First-principles data

| crystal | space group | method | remark | result |
|---|---|---|---|---|
| Ba15AgCu8W8O48 | Pmm2, no. 25 | r2SCAN+U | the magnetic order is undecided | total magnetic moment per atom 0.01 Bohr magnetons per atom |
| Nb29Se6S4 | C2/m, no. 12 | r²SCAN | - | enthalpy of formation -0.52 eV atom⁻¹ |